Sr2Ag4SbAs3 [C222], P substituting for As (8-fold site), 1 in 9
functional: HISS
density of states within about 0.4 eV of the Fermi energy: 0.186 states/eV per atom

(110) AgBaS2ScSe surface [Cmcm, No. 63], 3.8 Å thick layer
functional: MS-B86bl
calculated smallest valence-to-conduction band gap at the same k-point: 1.377 eV